Simulation summary

When an O atom (bonded to 3 Ga at 1.88 to 1.96 Å) in amorphous form of Ga2O3 (quenched, defect-free, sample ID 3) is calculated with HSE06 on r2SCAN geometries (remark: such values missed their lab check; a learned potential made the glass), the C_Q (e²qQ/h) of ¹⁷O is 6.29 MHz.

When MoO2Cl2 adsorbed on a full inhibitor layer of butanethiol (bound by BuSH → C4H9S* + ½ H2; 6.1 per nm²), less one molecule per cell, on bare (0001) face of cobalt (1.47 nm² supercell) is calculated with r2SCAN+rVV10 (remark: not checked against measurements), the molecular adsorption energy (negative if bound) is -2.11 eV.

When tricarbonyl(trimethylenemethane)ruthenium adsorbed on a full inhibitor layer of trimethoxy(propyl)silane (bound by Si(nPr)(OMe)3 + H* → SiC5H13O2* + CH4O; 2.8 per nm²), less one molecule per cell, on a-SiO2 with a surface OH coverage of 4.1 per nm² (1.45 nm² supercell) is calculated with transition-state theory on ωB97M-V//r2SCAN+rVV10 (remark: not checked against measurements; one patch of a glass that a learned potential made; the slab has a lower form; with estimated vibrations), the activation energy of non-dissociative desorption at 250 °C (Arrhenius) is 0.76 eV, the lg(k_des/s⁻¹), molecular desorption, T = 150 °C is 8.4, the lg(k_des/s⁻¹), molecular desorption, T = 250 °C is 10.2 and the lg(k_des/s⁻¹), molecular desorption, T = 350 °C is 11.4.

When an unsupported (001) film with a thickness of 0.57 nm, made of TaP (I4_1md, tetragonal) (Ta-terminated upper face, dissimilar lower face, 4 atomic layers) is calculated with RPBE on rescaled r2SCAN geometries (remark: functionals differ widely on its moments), the maximum atomic magnetic moment is 0.60 μB, the minimum local magnetic moment (negative if antiparallel to the largest) is -0.01 μB and the signed sum of atomic magnetic moments in the 4-atom cell is 0.68 μB.